Crystal; Case; Functional; Remark; Shortest Cu–Cu bond length [Å]; Cu-Cu bond length (max) [Å]; Bond length between surface Cu and adsorbate W [Å]
adsorbate-free Cu(111); "surface Cu atom (bonded to 9 Cu, and to W of the adsorbate; 0.3 Å below the adsorbate-free surface's top heavy atom) beside the adsorbed product of the step WCl5 → WCl4* + Cl*, θ = 1.14 nm⁻²"; r2SCAN+rVV10; "may be in another magnetic state; the product may have lower forms"; 2.34; 2.57; 2.31